DFT results

- Lu2S2Te [P-3m1]: PET-OMat-S (machine-learned potential) lowest zone-center optical phonon frequency (negative if imaginary) 65.59 cm-1, κ_l,avg (300 K) 1.616 W/(m K), in-plane (⊥ c) lattice thermal conductivity at 300 K 1.568 W/(m K), c-axis lattice thermal conductivity at 300 K 1.713 W/(m K), orientation-averaged phonon thermal conductivity at 300 K for isotopically pure material 1.624 W/(m K)
- tetragonal AgCu2PSe4 [I-42m]: PET-MAD-S 1.6 (machine-learned potential) lowest zone-center optical phonon frequency (negative if imaginary) 27.72 cm-1, κ_l,avg (300 K) 0.917 W/(m K), in-plane (⊥ c) lattice thermal conductivity at 300 K 0.982 W/(m K), c-axis lattice thermal conductivity at 300 K 0.786 W/(m K), orientation-averaged phonon thermal conductivity at 300 K for isotopically pure material 0.919 W/(m K)
- monoclinic Cd5ZnSeS3Te2 [Cm], (010) biaxial strain, ε = -3%: DFT-HSE06 lowest zone-center optical phonon frequency (negative if imaginary) 33.96 cm-1
- tetragonal LaRh2In2B [P4/mmm], fixed LaCo2In2B cell: DFT-r2SCAN lowest zone-center optical phonon frequency (negative if imaginary) 87.71 cm-1